Simulation summary

Compound	Space group	Theory	Largest coupling of a longitudinal thickness vibration [%]	Largest longitudinal piezoelectric strain coefficient [pC/N]	Largest longitudinal piezoelectric stress coefficient [C/m²]	Largest transverse coefficient e31,f of a clamped film [C/m²]	Largest longitudinal piezoelectric voltage coefficient [mV m/N]	Largest harvesting figure e31,f²/ε [GPa]
ZnAl2TiN4	Pc	r2SCAN meta-GGA	4.1	6.0	1.19	0.87	50.0	6.6
Ba2WO5	P4mm	r2SCAN meta-GGA	35.2	26.8	4.01	0.46	102.7	0.7
MgAl2GeN4	Pmn21	r2SCAN meta-GGA	5.8	5.1	1.31	1.01	56.4	11.9